Calculated properties

Sr2Ti2O5 (space group P4/mmm), (001) slab, terminated by half a layer of Sr over 2 O
functional: r2SCAN
mean of the two principal surface stresses (tension positive): 0.3 N/m

ReOF4 (space group C2/c), (001) surface, ending in F (out of ReF2) over O, F, Re, 2 F, F, F, ReF (out of ReF2), F, O, O, F, ReF2, O, F, F, Re, F, 2 F, 2 F, F, Re, F, F, O, ReF2 and F
functional: r²SCAN+rVV10
mean of the two principal surface stresses (tension positive): 0.1 N/m

Sr2ScGaTe5 (space group Cmc21), (100) surface, ending in Sr2ScGaTe5 over Sr2ScGaTe5
functional: r²SCAN+rVV10
mean of the two principal surface stresses (tension positive): 0.1 N/m

Ta2CN (space group P4/mmm), (100) slab, terminated by half a layer of TaC over TaN
functional: r2SCAN
mean of the two principal surface stresses (tension positive): 4.2 N/m

LaNi3In6 (space group Pmmn), (011) slab, terminated by La over In
functional: r2SCAN
mean of the two principal surface stresses (tension positive): 1.8 N/m

Sb2Se3 (space group Fdd2), (100) slab, terminated by Sb over Se
functional: r²SCAN+rVV10
mean of the two principal surface stresses (tension positive): -0.4 N/m

SrSn4Te5 (space group Immm), (011) slab, terminated by half a layer of Te over Sn, Te, Sn, Te and Sr
functional: r²SCAN+rVV10
mean of the two principal surface stresses (tension positive): -0.4 N/m

V2W2Mo3 (space group C2/m), (010) slab, terminated by V2W2Mo3 over V2W2Mo3
functional: r2SCAN
mean of the two principal surface stresses (tension positive): 3.8 N/m